CaRhP (P2₁3, #198), S_P center, 1-in-8 replacement by r²SCAN+SOC (remark: doubtful: it includes the strain energy of another functional's geometry) -> substitution energy E_sub -0.13 eV
PtAgO₂ (P2/m, #10), Cd_Ag center (site 2 of 2), 1-in-6 replacement by PET-OMat-S (machine-learned potential) -> substitution energy E_sub -0.74 eV
Hf5TiN6 (R32), Na substituting for Hf (site 1 of 2), 1 in 20 by PET-OMat-S (machine-learned potential) -> substitution energy E_sub 2.80 eV
zinc silicate-V, B_Si center, 1-in-4 replacement by r²SCAN+D3(BJ) -> substitution energy E_sub 4.17 eV
WGe2 (I4/mmm), Cr substituting for Ge, 1 in 18 by r²SCAN -> substitution energy E_sub 0.80 eV
Sc₂CoSiGe (C2/m, #12), Hf_Sc center (6-fold site), 1-in-12 replacement by r²SCAN -> substitution energy E_sub 0.36 eV
Ti₂Mo₂CN₃ (P3m1, #156), Sn_Ti center (next to 3 C and 3 N), 1-in-8 replacement by PBEsol -> substitution energy E_sub 5.39 eV
A15 V3Pd (Pm-3n), Zn substituting for V, 1 in 24 by r²SCAN -> substitution energy E_sub -0.01 eV
Nb6VPd (I4/mmm), Pt substituting for Pd, 1 in 4 by PBEsol -> substitution energy E_sub -0.92 eV
MgHgO₂ (R3̄m, #166), Ca_Mg center, 1-in-13 replacement by LDA (remark: doubtful: it includes the strain energy of another functional's geometry) -> substitution energy E_sub -0.56 eV
Zr₄Ti₃N₇ (P1̄, #2), Fe_Ti center (site 2 of 2), 1-in-6 replacement by SevenNet-l3i5 (machine-learned potential) -> substitution energy E_sub 3.80 eV
MgIn2Se4 (I-4), I substituting for Se, 1 in 20 by MS1 (remark: doubtful: it includes the strain energy of another functional's geometry) -> substitution energy E_sub 1.41 eV